DFT results

r2SCAN gives Ba<sub>3</sub>Bi<sub>2</sub>Sn<sub>9</sub> [Immm, orthorhombic] a nearest neighbours (Sn–Sn) of 2.96 Å, a nearest neighbours (Sn–Bi) of 3.25 Å and a nearest neighbours (Ba–Sn) of 3.64 Å.